L21 CuRh2Sn; r2SCAN+rVV10; net magnetization: 0.00 μ_B/atom